Task: estimate the r2SCAN result for an O atom (bonded to 2 In and 2 Zn; 3.63 Å from the defect) at an O vacancy holding two H (charge +2; as one H on metal and a hydroxyl; the missing O was bonded to 2 In and 2 Zn; nearest metals In at 2.1 Å, In at 2.2 Å, Zn at 2.6 Å, Zn at 3.1 Å and Zn at 3.2 Å) in amorphous In-Ga-Zn oxide (In:Ga:Zn = 2:1:3) (remark: such values missed their lab check; a learned potential made the glass; the sign means little, as η is near 1).
Answer: ¹⁷O NMR quadrupolar coupling parameter C_Q -3.07 MHz and electric-field-gradient (EFG) asymmetry η 0.90